DFT results

Within r²SCAN, a sheet of GaSe (+1% uniaxial strain along a shortest lattice vector, other dimensions held) is found to have an elastic strain energy of 0.612 meV per atom and a uniaxial membrane stress (negative in compression) of 0.801 N/m.
Within PET-OMAD-S (machine-learned potential), MgZnSSe (P3m1) (+1.6% uniaxial strain along [0001], other dimensions held) is found to have an elastic strain energy of 1.794 meV per atom and an applied uniaxial stress (σ > 0 for tension) of 1.614 GPa.
tetragonal AgCuSn (I4/mmm) (+1% [110] uniaxial strain) was studied in PET-MAD-S 1.6 (machine-learned potential), where its elastic strain energy equals 0.267 meV per atom and its applied uniaxial stress (σ > 0 for tension) equals 0.501 GPa.
Within optB88-vdW, β-hafnium nitride chloride (+1.5% (0001) biaxial strain, out-of-plane dimension fixed) is found to have an elastic strain energy of 6.257 meV per atom and a ⟨σ∥⟩ (tension positive) of 3.727 GPa.
HfZr3O8 (Pmm2) (+1.2% uniaxial strain along [001]) was studied in PET-OMAD-S+D3(BJ) (machine-learned potential), where its elastic strain energy equals 1.552 meV per atom and its applied uniaxial stress (σ > 0 for tension) equals 3.623 GPa.
monoclinic Mg₂CdSn₅Se₈ (Pm) (under biaxial strain of +2.4% in the (001) plane) was studied in rev-vdW-DF2, where its elastic strain energy equals 4.003 meV per atom and its ⟨σ∥⟩ (tension positive) equals 0.962 GPa.
Within GGA-PBE, orthorhombic Al₂In₂BiAs₂Sb (Pmm2) (-2% [010] uniaxial strain) is found to have an elastic strain energy of 2.187 meV per atom and an applied uniaxial stress (σ > 0 for tension) of -1.228 GPa.
orthorhombic TaNbP₂ (Imm2) (under biaxial strain of +1% in the (001) plane) was studied in PET-OMAD-S (machine-learned potential), where its elastic strain energy equals 3.235 meV per atom and its ⟨σ∥⟩ (tension positive) equals 3.367 GPa.
Within r²SCAN, a sheet of WTe2 (+2% biaxial strain in its plane) is found to have an elastic strain energy of 9.827 meV per atom and an avg. in-plane σ2D (tension > 0) of 2.109 N/m.
Within MEAM (force field), hcp rhodium (+0.5% [0001] uniaxial strain) is found to have an elastic strain energy of 0.531 meV per atom and an applied uniaxial stress (σ > 0 for tension) of 2.417 GPa.
rhombohedral La₂PbHfO₆ (R-3) (under biaxial strain of +3% in the (0001) plane) was studied in GGA-PBE, where its elastic strain energy equals 22.60 meV per atom and its ⟨σ∥⟩ (tension positive) equals 7.170 GPa.
Within GGA-PBEsol, rhombohedral LaGaO3 (R-3c) (-1.5% biaxial strain in the (0001) plane) is found to have an elastic strain energy of 6.537 meV per atom and a ⟨σ∥⟩ (tension positive) of -5.790 GPa.
orthorhombic ZnCdSeTe (Pmm2) (-1% [010] uniaxial strain) was studied in PET-OMat-S (machine-learned potential), where its elastic strain energy equals 0.467 meV per atom and its applied uniaxial stress (σ > 0 for tension) equals -0.515 GPa.
chalcopyrite silver gallium selenide (-0.8% [100] uniaxial strain) was studied in PET-OMat-S (machine-learned potential), where its elastic strain energy equals 0.154 meV per atom and its applied uniaxial stress (σ > 0 for tension) equals -0.250 GPa.
Within PET-OMat-S (machine-learned potential), trigonal C₅Si (P3m1) (under biaxial strain of -1.5% in the (0001) plane) is found to have an elastic strain energy of 7.249 meV per atom and a ⟨σ∥⟩ (tension positive) of -10.67 GPa.
Within GGA-PBE, trigonal Ge₇Si (P3m1) (under biaxial strain of +3% in the (0001) plane) is found to have an elastic strain energy of 18.31 meV per atom and a ⟨σ∥⟩ (tension positive) of 4.032 GPa.